According to r2SCAN on HSE06 geometries, C on N's site next to Li on Al's site in wurtzite AlN [P63mc] (charge 0, spin 1/2, about Cs symmetry, nucleus: N with 4 Al at 1.88 to 1.92 Å, 3.3 Å from the atom with the most spin, mean of 2 alike) (remark: this charge is never the stable one) has an integrated spin magnetization in the atom's Voronoi volume of 0.034 electrons. At the one-shot HSE06 on r2SCAN+rVV10 orbitals and geometries level, a slab model of the monoclinic Hf0.5Zr0.5O2 (-111) surface (P21/c, free-standing, 6 cation layers) (Hf and Zr in alternate planes, bare, doped with 2 Sc for Hf and 1 O vacancy per 44 Å² cell, dopants in the outermost cation layer) (remark: not checked against measurements) shows an energy of solution of Sc from cubic bixbyite Sc2O3, releasing monoclinic HfO2 of 0.094 eV per Sc.